Calculated properties

Bi2SnS5 in Pmn21; r²SCAN+rVV10; magnetic moment 0.00 μB/atom
orthorhombic Na1 O3 Ru1 in Imma, #74; r2SCAN meta-GGA; magnetic moment 0.00 μB/atom